Simulation summary

RPA, on RPBE's structures run on C2HfNb2 (Immm, #71), (011) surface plane finished: adsorption energy of CO in the random phase approximation = -1.98 eV
RPA, on RPBE's structures run on C2TiV (R-3m, #166), (10-14) surface plane finished: adsorption energy of CO in the random phase approximation = -0.01 eV
RPA, on RPBE's structures run on Hf5N6Sc (C2/m, #12), (021) surface plane finished: adsorption energy of CO in the random phase approximation = -2.63 eV
RPA, on RPBE's structures run on CCd2NNi6 (P4/mmm, #123), (001) surface plane finished: adsorption energy of CO in the random phase approximation = -1.51 eV
RPA, on RPBE's structures run on CuHf3O (Cmcm, #63), (001) surface plane finished: adsorption energy of CO in the random phase approximation = -2.80 eV
RPA, on RPBE's structures run on antiperovskite InNNi3, (100) surface plane finished: adsorption energy of CO in the random phase approximation = -1.33 eV
RPA, on RPBE's structures run on CuRu4Ta3 (Im-3m, #229), (110) surface plane, sites: 2 finished: adsorption energy of CO in the random phase approximation = -1.62 eV
RPA, on RPBE's structures run on Ge2HfZn (P4/nmm, #129), (001) surface plane finished: adsorption energy of CO in the random phase approximation = -0.66 eV
RPA, on RPBE's structures run on PrRh2Si2 (I4/mmm, #139), (001) surface plane finished: adsorption energy of CO in the random phase approximation = -1.09 eV
RPA, on RPBE's structures run on ZrRh2Au (P4/mmm), (111) surface, sites: 1 finished: adsorption energy of CO in the random phase approximation = -1.82 eV
RPA, on RPBE's structures run on Ga3NiZr2 (Cm, #8), (11-2) surface plane, sites: 2 finished: adsorption energy of CO in the random phase approximation = -1.84 eV
RPA, on RPBE's structures run on DyGe2Rh2 (I4/mmm, #139), (001) surface plane finished: adsorption energy of CO in the random phase approximation = -0.72 eV
RPA, on RPBE's structures run on N4ScTi3 (Cmmm, #65), (201) surface plane finished: adsorption energy of CO in the random phase approximation = -0.36 eV
RPA, on RPBE's structures run on OsRu (P-6m2, #187), (0001) surface plane finished: adsorption energy of CO in the random phase approximation = -1.63 eV
RPA, on RPBE's structures run on C3Ti2V2 (C2/m, #12), (31-1) surface plane finished: adsorption energy of CO in the random phase approximation = -1.41 eV
RPA, on RPBE's structures run on Hf2NbPb (P42/mmc, #131), (001) surface plane, sites: 2 finished: adsorption energy of CO in the random phase approximation = -2.83 eV
RPA, on RPBE's structures run on half-Heusler MgNiBi (F-43m), (111) surface finished: adsorption energy of CO in the random phase approximation = -1.49 eV
RPA, on RPBE's structures run on B2NiTa (Pnma, #62), (001) surface plane finished: adsorption energy of CO in the random phase approximation = -1.41 eV
RPA, on RPBE's structures run on CsCl-type GaIr (Pm-3m, #221), (110) surface plane finished: adsorption energy of CO in the random phase approximation = -1.56 eV
RPA, on RPBE's structures run on Heusler GaNbNi2, (110) surface plane, sites: 2 finished: adsorption energy of CO in the random phase approximation = -1.95 eV
RPA, on RPBE's structures run on HfMoNb2 (Immm, #71), (112) surface plane finished: adsorption energy of CO in the random phase approximation = -2.21 eV
RPA, on RPBE's structures run on CoHf2V3 (R-3m, #166), (02-21) surface plane finished: adsorption energy of CO in the random phase approximation = -3.79 eV
RPA, on RPBE's structures run on pyrophanite (manganese titanate) (R-3, #148), (0001) surface plane, sites: 1 finished: adsorption energy of CO in the random phase approximation = -0.05 eV, adsorption energy of H2O in the random phase approximation = -0.70 eV, CO adsorption energy minus H2O adsorption energy in the random phase approximation = 0.65 eV
RPA, on RPBE's structures run on InMg2Rh3 (Cmmm, #65), (010) surface plane finished: adsorption energy of CO in the random phase approximation = -1.75 eV